First-principles data

hybrid DFT (HSE06) gives the Cu_Si defect in 4H-CSi (P63mc) (4H polytype, charge -1, spin 1, on the hexagonal site of Si, about C3v symmetry) (remark: not fully relaxed) a net spin magnetization summed over all C sites of 1.29 electrons, a net spin magnetization summed over all Cu sites of 0.59 electrons and a net spin magnetization summed over all Si sites of 0.12 electrons.